Calculated properties

1. bare (001) surface of C54-TiSi2, O atom (bonded to H and C, and to Ti of the surface) of intact adsorbed EtCOOH, surface concentration Γ = 0.64 nm⁻²: r2SCAN ΔSCF on r2SCAN+rVV10 geometries (remark: not checked against measurements; the thin slab distorts; the surface is metastable, as it has a lower form; a bond of the surface opens) core-level O 1s binding-energy shift (relative to O bonded to H and C in gaseous EtCOOH, after adding the adsorbate-free surface's work function) -2.39 eV, initial-state part of the O 1s shift (relative to O bonded to H and C in gaseous EtCOOH, after adding the adsorbate-free surface's work function) 0.60 eV, final-state (screening) part of the O 1s shift (relative to O bonded to H and C in gaseous EtCOOH, after adding the adsorbate-free surface's work function) -2.99 eV
2. breaking of the Si-O bond in a cluster model of SiO2, Si(OSiH3)2F-OSiH3, on reaction with H2SO4 in the aqueous phase, 3 extra explicit H2O, [preassociated etchant] = 1 M, associative mechanism: ωB97M-V/SMD//B3LYP-D4 (remark: this method missed its lab check) ΔG(separated reactants → reactant complex) at 25 °C 31.3 kJ/mol, Gibbs energy of activation Δ‡G for TS1 measured from the isolated reactants (formation of the Si-O bond, 25 °C) 61.9 kJ/mol, ΔG(INT1, adduct) at 25 °C relative to separated reactants 58.2 kJ/mol, G(INT2, adduct) − G(separated reactants) at 25 °C 75.4 kJ/mol, Gibbs free energy change from the separated reactants to the product complex at 25 °C 45.1 kJ/mol
3. tetragonal (P42/nmc) HfO2 with B on 6.25% of the cation sites and compensating vacancies on 1.56% of the O sites, stress-free, one quasi-random Hf30B2O63 cell: r2SCAN+rVV10 (remark: not checked against measurements; the tetragonal cell is distorted, and is tetragonal only on average) bulk modulus (Voigt–Reuss–Hill average) 197 GPa, shear modulus G (VRH) 69 GPa
4. Nb on Mo's site in free-standing monolayer 2H-MoSe2: HSE06 hybrid DFT (remark: not checked against measurements) zero-charge formation energy from bcc Nb and bcc Mo metals -0.47 eV
5. melt-quenched amorphous InGaZnO4 (quench rate 3 K/ps), O atom (neighbours Zn at 1.99 Å (which has 4 O), In at 2.04 Å (4 O), In at 2.10 Å (5 O); 2.31 Å from the defect) at an O vacancy (charge +2; the missing O was bonded to 2 In, 1 Ga and 1 Zn; nearest metals In at 2.3 Å, Zn at 2.4 Å, In at 2.4 Å, Ga at 2.7 Å and Zn at 3.2 Å): r2SCAN ΔSCF (remark: not checked against measurements; a learned potential made the glass; without the cell's charged background, about 0.2 eV higher per unit of positive charge) O 1s core-level shift (CLS) from the mean O binding energy in the pristine film 0.37 eV
6. Ir(CH2CHCH2)(CH2CHCH) adsorbed on Al/Ir-terminated IrAl(110): optB88-vdW//rev-vdW-DF2 (remark: the same calculation in rev-vdW-DF2 missed its lab check) formation energy relative to Ir(s), CH4(g) and H2(g) 4.99 eV
7. AlCl3(ads) → AlCl2(ads) + Cl(ads) on Al-terminated Al3Ti(110): r2SCAN+rVV10//rev-vdW-DF2 (remark: the same calculation in rev-vdW-DF2 missed its lab check) energy barrier for the surface reaction from the adsorbed initial state 0.29 eV, transition-state energy referenced to the vapour-phase reactant -1.86 eV
8. amorphous InGaZnO_x (In/Ga/Zn molar ratio 4/2/3), In atom (bonded to 5 O and 1 H; to 6 O without the defect; 2.02 Å from the defect) at an O vacancy holding one H (charge -1; as H on metal; the missing O was bonded to 2 In and 2 Zn; nearest metals In at 2.1 Å, Zn at 2.2 Å, Zn at 2.3 Å, In at 2.4 Å and In at 2.8 Å): HSE06 on r2SCAN geometries (remark: such values missed their lab check, which had only other elements; a learned potential made the glass; it may ionize in a larger cell; metals trap two of the electrons, and in HSE06 such forms are almost never as stable as charge +1) indium-115 quadrupolar coupling C_Q 190 MHz
9. the gas-phase dissociation HfF4(NMe3)⁻ → HfF3(NMe3)⁻ + F: ωB97M-V//ωB97X-D3(BJ) (remark: not checked against measurements; the ion is at best metastable; a dipole-bound anion wouldn't show in this basis) dissociation energy at 0 K 6.18 eV
10. Rh(acac) adsorbed on Rh(111), acac: acetylacetonate: rev-vdW-DF2 shortest Rh-Rh bond length at the adsorbate/surface interface 2.52 angstrom, minimum adsorbate–surface C–Rh distance 2.25 angstrom, longest C–C bond in the adsorbed species 1.50 angstrom, Rh–O bond length in the adsorbate 2.09 angstrom, C–O bond length in the adsorbate 1.26 angstrom
11. gaseous IrI2, name: iridium diiodide: r2SCAN-D4//ωB97X-D3(BJ) (remark: not checked against measurements) ionisation energy (vertical) 8.79 eV, EA_adiab 3.05 eV
12. WC [P-6m2], free-standing 0.99 nm thick (0001) film, 7 atomic layers, both faces W-terminated, 300 K, current along [11-20]: RPBE on rescaled r2SCAN geometries (remark: not checked against measurements) ballistic conductance normalised to width 6.27 G₀/nm, Sharvin conductance per unit area 0.485 ×10¹⁵ S/m², specific ballistic conductance (G/A) divided by its bulk value 1.76, σ/σ_bulk (same constant τ) 1.75
13. undercoordinated Si site (three C neighbors, one dangling bond) to which F has been added near the boundary between SiO2 and the polar planes of 4H-SiC (model 2), 0.8 Å deep in 4H-SiC, interface 1, Si-face (0001) 4H-SiC/SiO2: HSE06 hybrid DFT (remark: one site in one model; shallow levels aren't counted; a lower structure may be missing) stable net charge throughout the forbidden gap of the 4H polytype of SiC 0.00 e
14. free-standing α-Ga2O3(11-20) slab (corundum, R-3c) with 6 cation layers, Miller indices referred to a 5.0 × 5.0 × 13.4 Å cell, 4 H2O adsorbed per 39 Å² surface cell on each side: r2SCAN+rVV10 (remark: not checked against measurements; some molecules are loosely bound and turn easily; sensitive to the arrangement of H) effective coordination number (ECoN) of cation layer 1 from the higher-vacuum-level surface 5.7, effective coordination number (ECoN) of cation layer 2 from the higher-vacuum-level surface 5.7, effective coordination number (ECoN) of cation layer 3 from the higher-vacuum-level surface 5.7, effective coordination number (ECoN) of cation layer 4 from the higher-vacuum-level surface 5.7, effective coordination number (ECoN) of cation layer 5 from the higher-vacuum-level surface 5.7, effective coordination number (ECoN) of cation layer 6 from the higher-vacuum-level surface 5.7
15. RuH2(CO) → RuH2 + CO (gas phase): r2SCAN-D4//ωB97X-D3(BJ) (remark: not checked against measurements) bond dissociation energy (BDE) at 0 K 2.83 eV
16. Pt-Ga compound Pt3Ga7 [Im-3m], crystal structure from r2SCAN: r2SCAN with spin–orbit coupling mean Fermi velocity vF 8.20 ×10⁵ m/s